Calculated properties

DFT-PBEsol gives Cu2InAlSe3S [P1] a hole mass (harmonic mean over directions) of 0.288 m_e, a shear modulus (Hill average) of 26.77 GPa, a Young's modulus (Hill average) of 71.37 GPa, a highest zone-centre vibration of the computed cell of 397.4 cm⁻¹, an energy of mixing from Cu2InAlS4 and Cu2InAlSe4 in the I-4 structure of 2.423 meV/atom and a Poisson's ratio (Hill average) of 0.333.

DFT-r2SCAN predicts that Cd3HgS3Te [Cm] (remark: doubtful) has a hole mass (harmonic mean over directions) of 0.231 m_e.

DFT-r2SCAN predicts that Li4HgP2 [R-3m] has a hole mass (harmonic mean over directions) of 0.613 m_e.

MVS gives Ga2Al2P3Sb [Amm2] a hole mass (harmonic mean over directions) of 0.257 m_e.

HLE17 gives ZnGa2GeO6 [P-3m1] (remark: doubtful: the gap is so narrow that the bands may be inverted) a hole mass (harmonic mean over directions) of 1.924 m_e.

DFT-r2SCAN gives Fr2CsI3Cl6 [C2/m] (remark: doubtful) a hole mass (harmonic mean over directions) of 1.552 m_e.

DFT (LDA) gives AuC4N3 [Ima2] a hole mass (harmonic mean over directions) of 1.829 m_e.

DFT-PBEsol predicts that H8PNF2 [F-43m] has a hole mass (harmonic mean over directions) of 2.304 m_e and a highest zone-centre vibration of the computed cell of 3052 cm⁻¹.

DFT (LDA) predicts that In2Al2AsSb3 [Pmm2] has a hole mass (harmonic mean over directions) of 0.085 m_e, a shear modulus (Hill average) of 28.18 GPa, a Young's modulus (Hill average) of 72.09 GPa, a Poisson's ratio (Hill average) of 0.279 and a Vickers hardness (empirical estimate) of 4.255 GPa.

DFT-r2SCAN predicts that RbKAu2SeS [Amm2] has a hole mass (harmonic mean over directions) of 0.874 m_e.

HLE16 gives In2CN2O2 [P63/mmc] (remark: doubtful) a hole mass (harmonic mean over directions) of 1.748 m_e.

DFT (LDA) gives Ca2SiGeO6 [Fm-3m] a hole mass (harmonic mean over directions) of 0.876 m_e.